- Nb2Ni3Ga (space group P63/mmc), (0001) surface: RPA, on RPBE's structures adsorption energy of CO in the random phase approximation -1.47 eV
- L12 TiIr3 (space group Pm-3m), (111) surface: RPA, on RPBE's structures adsorption energy of CO in the random phase approximation -1.79 eV
- C₂HfTi (10-14) surface (space group R-3m): RPA, on RPBE's structures adsorption energy of CO in the random phase approximation -0.88 eV
- Mg₃Te₄Zn (100) surface (space group P-43m), sites: 1: the study of adsorption in the RPA (on RPBE's orbitals and r²SCAN+rVV10's structures) adsorption energy of CO in the random phase approximation -0.15 eV
- C₅Zr₆ (021) surface (space group C2/m): RPA, on RPBE's structures adsorption energy of CO in the random phase approximation -1.86 eV
- B₄Mo₃Ti₃ (011) surface (space group Amm2): RPA, on RPBE's structures adsorption energy of CO in the random phase approximation -2.69 eV
- hexagonal perovskite Ba₅O₁₅Ta₄ (0001) surface, sites: 1: the study of adsorption in the RPA (on RPBE's orbitals and r²SCAN's structures) adsorption energy of CO in the random phase approximation -0.23 eV
- gamma-AlTi (101) surface (space group P4/mmm): RPA, on RPBE's structures adsorption energy of CO in the random phase approximation -1.32 eV
- CuPt-ordered GaAlAs2 (space group R3m), (11-20) surface, sites: 1: RPA, on RPBE's structures adsorption energy of CO in the random phase approximation -0.30 eV
- V2GeC (space group P63/mmc), (0001) surface: RPA, on RPBE's structures adsorption energy of CO in the random phase approximation -1.89 eV
- tetragonal Si₂Y (112) surface: RPA, on RPBE's structures adsorption energy of CO in the random phase approximation -0.48 eV
- Au₃Pd₂Y₃ (0001) surface (space group P-62m): RPA, on RPBE's structures adsorption energy of CO in the random phase approximation -1.79 eV
- C₈TaTi₇ (100) surface (space group Fm-3m): RPA, on RPBE's structures adsorption energy of CO in the random phase approximation -0.57 eV
- TiTaSb (space group I4/mmm), (001) surface: RPA, on RPBE's structures adsorption energy of CO in the random phase approximation -0.92 eV
- BeRu₃V₂ (001) surface (space group P4/mmm): RPA, on RPBE's structures adsorption energy of CO in the random phase approximation -1.57 eV
- Ta4NbGe3 (space group I4/mcm), (110) surface: RPA, on RPBE's structures adsorption energy of CO in the random phase approximation -2.76 eV
- InNi₂Tm₂ (010) surface (space group Cmmm): RPA, on RPBE's structures adsorption energy of CO in the random phase approximation -1.72 eV
- AlCuPt₃ (010) surface (space group Cmcm): RPA, on RPBE's structures adsorption energy of CO in the random phase approximation -1.34 eV
- BaAg3Cd2 (space group Cmmm), (001) surface, sites: 2: RPA, on RPBE's structures (remark: relaxed again to a volume 9% larger than its try's) adsorption energy of CO in the random phase approximation -0.13 eV
- Ga₃Pt₂ (11-20) surface (space group P-3m1): RPA, on RPBE's structures adsorption energy of CO in the random phase approximation -0.59 eV
- Mo2Ir2PtB5 (space group Amm2), (010) surface, sites: 2: RPA, on RPBE's structures adsorption energy of CO in the random phase approximation -2.20 eV
- B₂DyOs (011) surface (space group Pnma): RPA, on RPBE's structures adsorption energy of CO in the random phase approximation -2.05 eV
- La2NiPt (space group Amm2), (001) surface: RPA, on RPBE's structures adsorption energy of CO in the random phase approximation -1.57 eV
- GaMgRu (010) surface (space group Cmcm): RPA, on RPBE's structures adsorption energy of CO in the random phase approximation -0.86 eV